With LDA, we obtain for AsMg2O6Sb (#63) an electron band mass of 0.81 mₑ.
With PBEsol, we obtain for CaHP (Pnma) an electron band mass of 0.47 mₑ.